compound  space group  case  method  result
MgGa2ZrN4  R3m  -  PBEsol  atomic volume 12.0 Å³/atom
LuZn3Ga  I4mm  no spin  r2SCAN  atomic volume 17.2 Å³/atom
LaRu2P2  I4/mmm  compare: elements  PBE  volume per atom (PBE) 17.81 Å³/atom; PBE formation energy -1.052 eV/atom
LaRh2Ge2  I4/mmm  -  r2SCAN+rVV10  atomic volume 18.5 Å³/atom
CdAlBO4  I-4  -  HSE06  computed band-gap energy 4.85 eV
YScSe2  R3m  -  r2SCAN  α_sol (flat surface) 50 %; −ε′/ε″ (633 nm) 0.72; 633 nm reflectivity 51 %; visible light transmittance of a 10 nm thick film 68 %
LiCu5Be(BF4)F12  P1  -  HSE06  computed minimum direct energy gap 4.53 eV
GeO2  P-31m  -  derived from r2SCAN and from harmonic phonons (PBEsol)  harmonic volumetric lattice heat capacity C_V/V at 298 K (PBEsol) 3.17 MJ/(m³·K)